| Crystal | Space group | System | Method | Result | experimental value |
|---|---|---|---|---|---|
| SrLiSF | P4/nmm, No. 129 | - | DFT-r2SCAN | lowest optical phonon at the zone centre (negative if imaginary) 106.9 cm⁻¹; mean electronic relative permittivity 3.494; long-wavelength refractive index (mean over directions) 1.869; birefringence (extraordinary less ordinary index) -0.080 | - |
| TiRuRhIn | F-43m, No. 216 | - | PET-MAD-S 1.6 (machine-learned potential) | lowest optical phonon at the zone centre (negative if imaginary) 197.1 cm⁻¹ | - |
| Sb2Ga2S5Se | C2, No. 5 | - | DFT-PBEsol | lowest optical phonon at the zone centre (negative if imaginary) 34.72 cm⁻¹; mean electronic relative permittivity 10.49; long-wavelength refractive index (mean over directions) 3.239 | - |
| HfZrNi4B4 | Cmmm, No. 65 | - | DFT-r2SCAN | lowest optical phonon at the zone centre (negative if imaginary) 146.2 cm⁻¹ | - |
| SrCaS2O8 | R-3, No. 148 | - | DFT-PBEsol | lowest optical phonon at the zone centre (negative if imaginary) 56.78 cm⁻¹; mean electronic relative permittivity 2.800; long-wavelength refractive index (mean over directions) 1.673; birefringence (extraordinary less ordinary index) -0.021 | - |
| KTaAs2 | I-42d, No. 122 | +1.6% equibiaxial strain in (001), other strain components zero | PET-OMat-S (machine-learned potential) | lowest optical phonon at the zone centre (negative if imaginary) 29.04 cm⁻¹ | - |
| Al4Te3SeAt4 | P1, No. 1 | 2 GPa | PET-MAD-S 1.6+D3(BJ) (machine-learned potential) | lowest optical phonon at the zone centre (negative if imaginary) 32.10 cm⁻¹ | - |
| CoMo3 | Immm, No. 71 | - | DFT-PBEsol | lowest optical phonon at the zone centre (negative if imaginary) 124.5 cm⁻¹ | - |
| YbOCl | R-3m, No. 166 | 2 GPa | r²SCAN+D3(BJ) | lowest optical phonon at the zone centre (negative if imaginary) 79.98 cm⁻¹ | - |
| RhPtAl2 | Cmmm, No. 65 | - | DFT-PBEsol | lowest optical phonon at the zone centre (negative if imaginary) 50.60 cm⁻¹ | - |
| rhombohedral KNbO3 | R3m, No. 160 | ε_biax = +2% in the (11-20) plane | DFT-r2SCAN | lowest optical phonon at the zone centre (negative if imaginary) 163.8 cm⁻¹; mean electronic relative permittivity 4.659; long-wavelength refractive index (mean over directions) 2.159 | unstrained KNbO3 (Amm2): electronic permittivity = 4.5 (single crystal, at 1060 nm, square of refractive index at 1.06 um), refractive index = 2.33 (at 633 nm) |
| Y4Ru3Pd | P4/mmm, No. 123 | - | PET-OMat-S (machine-learned potential) | lowest optical phonon at the zone centre (negative if imaginary) 91.22 cm⁻¹ | - |
| SrHOBr | P63mc, No. 186 | - | DFT-r2SCAN | lowest optical phonon at the zone centre (negative if imaginary) 38.40 cm⁻¹ | - |
| Heusler ScCu2In | Fm-3m, No. 225 | ε_biax = -1% in the (001) plane | DFT-HSE06 | lowest optical phonon at the zone centre (negative if imaginary) 120.3 cm⁻¹ | - |
| Li2LuAlO4 | I-42m, No. 121 | - | DFT-PBEsol | lowest optical phonon at the zone centre (negative if imaginary) 177.3 cm⁻¹; mean electronic relative permittivity 3.687; long-wavelength refractive index (mean over directions) 1.920; birefringence (extraordinary less ordinary index) 0.004 | - |
| NaSc2BiO6 | R3, No. 146 | 4 GPa | revPBE0+SOC | lowest optical phonon at the zone centre (negative if imaginary) 150.5 cm⁻¹ | - |
| BaSrZn2SiAl | P3m1, No. 156 | - | PET-MAD-S 1.6 (machine-learned potential) | lowest optical phonon at the zone centre (negative if imaginary) 72.11 cm⁻¹ | - |
| WIn2BiO8 | Cmmm, No. 65 | - | DFT-HSE06 | lowest optical phonon at the zone centre (negative if imaginary) 46.17 cm⁻¹ | - |
| ordered FeSn0.5Ge0.5 | Fm-3m, No. 225 | - | DFT-r2SCAN | lowest optical phonon at the zone centre (negative if imaginary) 163.7 cm⁻¹ | - |
| MoCo | P4/mmm, No. 123 | - | MACE-MPA-0 (machine-learned potential) | lowest optical phonon at the zone centre (negative if imaginary) 140.1 cm⁻¹ | - |
| Pt2LiB | P-3m1, No. 164 | - | DFT-HSE06 | lowest optical phonon at the zone centre (negative if imaginary) 83.51 cm⁻¹ | - |
| PbGe2Si3N8 | R-3m, No. 166 | - | DFT-PBEsol | lowest optical phonon at the zone centre (negative if imaginary) 118.6 cm⁻¹ | - |
| Mg5Se2Te3 | I-4m2 | +1.6% uniaxial strain along [001], other dimensions held | DFT-r2SCAN | lowest optical phonon at the zone centre (negative if imaginary) 42.67 cm⁻¹; mean electronic relative permittivity 4.729; long-wavelength refractive index (mean over directions) 2.175; birefringence (extraordinary less ordinary index) 0.006 | - |
| MoWGe2Si2 | Cmmm | - | PET-OMAD-S (machine-learned potential) | lowest optical phonon at the zone centre (negative if imaginary) 166.3 cm⁻¹ | - |